DFT results

[PBEsol] triclinic La6Ge2AsTe3 [#2], neutral Te monovacancy (VTe) (site 2 of 2), 36-atom host supercell, chemical potentials taken from the elemental phases: E_form = 4.0 eV
[PET-OMat-S (machine-learned potential)] hexagonal LaY2In6 [#191], neutral interstitial Y (Y(i)), 27-atom host supercell, chemical potentials taken from the elemental phases: E_form = 2.6 eV
[r2SCAN-L] orthorhombic MnCoAl12 [#38], neutral Al monovacancy (VAl) (next to 10 Al and 1 Co), 28-atom host supercell, chemical potentials taken from the elemental phases (remark: doubtful: it includes the strain energy of another functional's geometry): E_form = 0.2 eV
[r2SCAN+SOC] MoPt12In3 [P4/mmm], neutral In vacancy (site 2 of 2), 32-atom cell, from the pure elements: E_form = 2.6 eV
[r2SCAN+D3(BJ)] trigonal LaIrSbO6 [#149], neutral interstitial O (O(i)), 27-atom host supercell, chemical potentials taken from the elemental phases: E_form = 0.8 eV
[HSE06] MgCu6Si2 [P4/mmm], neutral Si vacancy, 36-atom cell, from the pure elements (remark: doubtful: it includes the strain energy of another functional's geometry): E_form = 0.8 eV
[MACE-MPA-0 (machine-learned potential)] tetragonal Ba4Nb3O10 [#139], neutral Ba monovacancy (VBa) (12-fold site), 34-atom host supercell, chemical potentials taken from the elemental phases: E_form = 2.4 eV
[vdW-DF2] rhombohedral YInSe2 [#166], neutral H interstitial (H(i)), 28-atom host supercell, chemical potentials taken from the elemental phases (remark: doubtful: it includes the strain energy of another functional's geometry): E_form = 1.5 eV